Task: estimate the PBEsol ΔSCF on r²SCAN geometries result for substitutional sulfur on the antimony site in zinc blende GaSb (#216) (charge +1, atom: Sb with 4 Ga at 2.65 to 2.68 Å, 4.3 Å from the defect) (remark: such values missed their lab check, which had only other elements; one k-point can split like atoms by about 0.3 eV).
Answer: Sb 3d core-level binding energy shift from the defect-free crystal 0.20 eV